* LiMn3O6 [I41/amd]: r2SCAN volume 10.2 Å³/atom
* ordered ThSb0.5P0.5 [R-3m]: r2SCAN volume 28.7 Å³/atom